Computed values

Compound; Symmetry; Case; Theory; Remark; Result
Pd3B2; R-3c, no. 167; -; r2SCAN meta-GGA; -; "rigidity modulus 62 GPa; Young's modulus 166 GPa"
LaScPd2BiSb; P-4m2, no. 115; temperature: 300, bands: hse06, doping: 20; Boltzmann transport in two models of scattering (r2SCAN's bands fitted to HSE06's, with spin-orbit coupling); -; two-signed Seebeck coefficient at 300 K -4 μV K⁻¹
Hg6Cd2ZrTi7O24; R3, no. 146; -; r2SCANh; -; E_f -2.2 eV per atom
bcc SF6; Im-3m; -; HSE06 hybrid DFT; -; calculated minimum direct band gap 9.08 eV
B-vanadium pentoxide; C2/c, no. 15; -; r2SCAN+U; -; "rigidity modulus 65 GPa; Young's modulus 169 GPa"
HfTiO4 (hafnium titanate); P2/c, no. 13; -; r2SCAN meta-GGA; -; magnetic moment per atom 0.0 Bohr magnetons per atom
Sr3Ag8TiNb3O13; P-1, no. 2; -; r2SCAN+rVV10; -; E_f -2.3 eV per atom
Mg2CdIn6Ge3P12; I222; -; r2SCAN meta-GGA; -; "rigidity modulus 35 GPa; Young's modulus 91 GPa"
Be2SnGeP4; I-4, no. 82; -; strained cells' stresses (r2SCAN); -; longitudinal modulus M passed to AMSET 167 GPa
La5Co3NbO13; P2_1, no. 4; -; r2SCAN+U; -; V/N 13 Å3/atom
NiFeO3; R-3; -; r2SCAN meta-GGA; -; K_0 208 GPa
Y4ScRu3; P4/mmm, no. 123; -; r2SCAN meta-GGA; the magnetic order is undecided; "maximum local moment m_max 0.72 Bohr magnetons; magnetic polarization J 0.00 T; magnitude of the spin polarization at the Fermi level 0.00 %; E(lowest non-FM order) − E(FM) -2 meV per magnetic atom"
ErCu3FeTi3O12; R-3, no. 148; -; r2SCAN+U; 4f moments left out; magnetic moment per atom 0.1 Bohr magnetons per atom
WMoO6; Pc, no. 7; temperature: 300; r2SCAN meta-GGA; -; c-axis κ_lat at 300 K from first-principles Boltzmann transport (r²SCAN) 4.84 W/m·K
Cs4Te3SeS2; P1; -; DD-r2SCANH with spin-orbit coupling; -; bandgap difference (lowest direct − fundamental, DD-r2SCANH) 0.05 eV
Na4Ca4Mn8Sn3Sb5; P4mm, no. 99; -; r2SCAN+DMFT at 600 K with a fixed double counting; -; "resistivity change with the assumed scattering rate scaled by 0.1 6 %; thermoelectric power factor S²σ of the paramagnetic phase at 600 K from DMFT 0.7 μW/(cm K²); κ_e(600 K) from paramagnetic DMFT 1.4 W/m·K"
TlCuO; C2/c, no. 15; -; r2SCAN+U; -; calculated minimum direct band gap 1.19 eV
BaBS3; P1, no. 1; -; r2SCAN+rVV10; -; magnetic moment per atom 0.0 Bohr magnetons per atom
LiCu2VS4; P-42m, no. 111; -; r2SCAN meta-GGA; -; magnetic moment per atom 0.0 Bohr magnetons per atom
Ba2CuMoO6; I4/mmm, no. 139; -; r2SCAN+U; -; magnetic moment per atom 0.0 Bohr magnetons per atom
beta-silicon carbide; -; -; full matrix elements in PBEsol, on HSE06's bands; -; full-matrix-element electron mobility 2400 cm²/Vs
Ti2Nb2C3N; R-3m, no. 166; spin-orbit: if heavy; r2SCAN with the coupling to phonons; -; Sommerfeld constant from r2SCAN with any spin-orbit coupling correction included 11.06 mJ/(mol K²)
Sc6N5; C2/m, no. 12; -; r2SCAN meta-GGA; -; magnetic moment per atom 0.0 Bohr magnetons per atom
Lu4HfMo3O14; R-3, no. 148; -; r2SCAN+U; the magnetic order is undecided; magnetic moment per atom 0.3 Bohr magnetons per atom